First-principles data

Calculations on tetragonal Y2Au4InGa3 in P-4m2 with DFT-r2SCAN yield an In 5p electron count per atom (filled states) of 2.3, a normalized first moment of the occupied In 5p projected density of states about EF of -3.56 eV, a Ga 4s electron count per atom (filled states) of 1.3, a normalized first moment of the occupied Ga 4s projected density of states about EF of -6.86 eV, a Ga 4p electron count per atom (filled states) of 2.5 and a normalized first moment of the occupied Ga 4p projected density of states about EF of -3.31 eV. With r2SCAN+rVV10, we obtain for monoclinic C17H17NO2S in P2_1 a C 2p electron count per atom (filled states) of 2.8, a band center ε_2p − E_VBM of occupied C states of -4.85 eV, a H 1s electron count per atom (filled states) of 0.7, a band center ε_1s − E_VBM of occupied H states of -5.63 eV, an O 2p electron count per atom (filled states) of 4.7 and a band center ε_2p − E_VBM of occupied O states of -3.56 eV. With DFT-r2SCAN, we obtain for orthorhombic Sc2Rh3Ir3 in Pmmm a Sc 3d electron count per atom (filled states) of 1.9, a normalized first moment of the occupied Sc 3d projected density of states about EF of -2.73 eV, a Rh 4d electron count per atom (filled states) of 8.3, a normalized first moment of the occupied Rh 4d projected density of states about EF of -2.63 eV, an Ir 5d electron count per atom (filled states) of 8.0 and a normalized first moment of the occupied Ir 5d projected density of states about EF of -2.88 eV. With DFT-r2SCAN, we obtain for monoclinic Rb2Zn3(P2O7)2 in P2_1 a Rb 4p electron count per atom (filled states) of 6.0, a band center ε_4p − E_VBM of occupied Rb states of -8.35 eV, a Zn 3d electron count per atom (filled states) of 9.9, a band center ε_3d − E_VBM of occupied Zn states of -3.71 eV, a P 3p electron count per atom (filled states) of 1.1 and a band center ε_3p − E_VBM of occupied P states of -5.11 eV. Calculations on monoclinic In2AlCrS6 in C2/c with DFT-r2SCAN yield a S 3p electron count per atom (filled states) of 4.7 and a band center ε_3p − E_VBM of occupied S states of -2.71 eV. Calculations on cubic Pt6Al2B in Fm-3m with DFT-r2SCAN yield a Pt 5d electron count per atom (filled states) of 9.0, a normalized first moment of the occupied Pt 5d projected density of states about EF of -4.35 eV, an Al 3p electron count per atom (filled states) of 2.1, a normalized first moment of the occupied Al 3p projected density of states about EF of -5.38 eV, a B 2p electron count per atom (filled states) of 2.5 and a normalized first moment of the occupied B 2p projected density of states about EF of -7.04 eV. Calculations on monoclinic Sc6SnAs2Se3 in C2/m with DFT-r2SCAN yield a Sc 3d electron count per atom (filled states) of 1.8, a normalized first moment of the occupied Sc 3d projected density of states about EF of -3.00 eV, a Sn 5s electron count per atom (filled states) of 1.4, a normalized first moment of the occupied Sn 5s projected density of states about EF of -7.73 eV, a Sn 5p electron count per atom (filled states) of 3.3 and a normalized first moment of the occupied Sn 5p projected density of states about EF of -2.06 eV. With r2SCAN+rVV10, we obtain for triclinic C14H16CoO9 in P-1 an O 2p electron count per atom (filled states) of 4.7 and a band center ε_2p − E_VBM of occupied O states of -5.42 eV. With r2SCAN+rVV10, we obtain for monoclinic Sb2OF8 in P2/c a F 2p electron count per atom (filled states) of 5.5 and a band center ε_2p − E_VBM of occupied F states of -2.32 eV. With DFT-r2SCAN, we obtain for cubic Y12MgCo6 in Im-3 an Y 4d electron count per atom (filled states) of 2.1, a normalized first moment of the occupied Y 4d projected density of states about EF of -1.40 eV, a Co 3d electron count per atom (filled states) of 7.9 and a normalized first moment of the occupied Co 3d projected density of states about EF of -1.80 eV. Calculations on tetragonal La4Rh in I4_1/amd with DFT-r2SCAN yield a La 5d electron count per atom (filled states) of 2.1, a normalized first moment of the occupied La 5d projected density of states about EF of -1.23 eV, a La 4f electron count per atom (filled states) of 0.1, a normalized first moment of the occupied La 4f projected density of states about EF of -1.55 eV, a Rh 4d electron count per atom (filled states) of 8.2 and a normalized first moment of the occupied Rh 4d projected density of states about EF of -3.04 eV. Calculations on C16H8F6O6S2 in P-1 with r2SCAN+rVV10 yield a C 2p electron count per atom (filled states) of 2.5, a band center ε_2p − E_VBM of occupied C states of -5.48 eV, a H 1s electron count per atom (filled states) of 0.7, a band center ε_1s − E_VBM of occupied H states of -6.23 eV, an O 2p electron count per atom (filled states) of 4.5 and a band center ε_2p − E_VBM of occupied O states of -5.40 eV. Calculations on tetragonal NaGdW2O8 in I-4 with DFT-r2SCAN yield an O 2p electron count per atom (filled states) of 4.8 and a band center ε_2p − E_VBM of occupied O states of -2.14 eV. Calculations on monoclinic Cu2Mn3O8 in C2/m with r2SCAN+U yield a Cu 3d electron count per atom (filled states) of 9.2, a band center ε_3d − E_VBM of occupied Cu states of -2.28 eV, a Mn 3d electron count per atom (filled states) of 4.8, a band center ε_3d − E_VBM of occupied Mn states of -4.43 eV, an O 2p electron count per atom (filled states) of 5.0 and a band center ε_2p − E_VBM of occupied O states of -3.81 eV. With DFT-r2SCAN, we obtain for orthorhombic Hf2ZnN in Cmcm a Hf 5d electron count per atom (filled states) of 3.0, a normalized first moment of the occupied Hf 5d projected density of states about EF of -2.95 eV, a Zn 3d electron count per atom (filled states) of 9.9, a normalized first moment of the occupied Zn 3d projected density of states about EF of -7.40 eV, a N 2p electron count per atom (filled states) of 4.0 and a normalized first moment of the occupied N 2p projected density of states about EF of -5.80 eV. Calculations on monoclinic K3Ca2UO6 in C2/m with r2SCAN+U yield a K 3p electron count per atom (filled states) of 5.9, a band center ε_3p − E_VBM of occupied K states of -13.70 eV, a U 6d electron count per atom (filled states) of 1.7, a band center ε_6d − E_VBM of occupied U states of -3.63 eV, a U 5f electron count per atom (filled states) of 2.6 and a band center ε_5f − E_VBM of occupied U states of -1.49 eV. Calculations on monoclinic Ca2BiIrO6 in P2_1/c with DFT-r2SCAN yield a Bi 6s electron count per atom (filled states) of 1.7, a normalized first moment of the occupied Bi 6s projected density of states about EF of -9.23 eV, a Bi 6p electron count per atom (filled states) of 1.3, a normalized first moment of the occupied Bi 6p projected density of states about EF of -5.26 eV, an Ir 5d electron count per atom (filled states) of 6.4 and a normalized first moment of the occupied Ir 5d projected density of states about EF of -4.42 eV. With DFT-r2SCAN, we obtain for tetragonal Zr2NiGa8 in P4/mmm a Ga 4p electron count per atom (filled states) of 2.1 and a normalized first moment of the occupied Ga 4p projected density of states about EF of -4.33 eV. With r2SCAN+U, we obtain for orthorhombic Sr3AgFe2O8 in Pmm2 an Ag 4d electron count per atom (filled states) of 9.2, a normalized first moment of the occupied Ag 4d projected density of states about EF of -4.63 eV, a Fe 3d electron count per atom (filled states) of 5.6, a normalized first moment of the occupied Fe 3d projected density of states about EF of -5.94 eV, an O 2p electron count per atom (filled states) of 5.1 and a normalized first moment of the occupied O 2p projected density of states about EF of -2.61 eV. Calculations on orthorhombic SrNi4C2 in Cmmm with DFT-r2SCAN yield a Ni 3d electron count per atom (filled states) of 8.7, a normalized first moment of the occupied Ni 3d projected density of states about EF of -2.47 eV, a C 2p electron count per atom (filled states) of 3.6 and a normalized first moment of the occupied C 2p projected density of states about EF of -4.74 eV. With DFT-r2SCAN, we obtain for Ni3Pb2Se2 shandite a Ni 3d electron count per atom (filled states) of 8.9, a normalized first moment of the occupied Ni 3d projected density of states about EF of -1.67 eV, a Pb 6s electron count per atom (filled states) of 1.9, a normalized first moment of the occupied Pb 6s projected density of states about EF of -8.54 eV, a Pb 6p electron count per atom (filled states) of 2.2 and a normalized first moment of the occupied Pb 6p projected density of states about EF of -3.43 eV. Calculations on orthorhombic Ni7UO2(BO4)2(BO3)2 in Pnnm with r2SCAN+U yield a B 2p electron count per atom (filled states) of 1.0, a band center ε_2p − E_VBM of occupied B states of -5.63 eV, an O 2p electron count per atom (filled states) of 5.0 and a band center ε_2p − E_VBM of occupied O states of -3.82 eV. With DFT-r2SCAN, we obtain for orthorhombic La6ScZn5 in Cmmm a La 5d electron count per atom (filled states) of 2.7, a normalized first moment of the occupied La 5d projected density of states about EF of -1.48 eV, a La 4f electron count per atom (filled states) of 0.1, a normalized first moment of the occupied La 4f projected density of states about EF of -0.89 eV, a Sc 3d electron count per atom (filled states) of 1.6 and a normalized first moment of the occupied Sc 3d projected density of states about EF of -0.91 eV. With r2SCAN+rVV10, we obtain for hexagonal Pr5CuBi3 in P6_3/mcm a Bi 6p electron count per atom (filled states) of 3.6 and a normalized first moment of the occupied Bi 6p projected density of states about EF of -2.49 eV.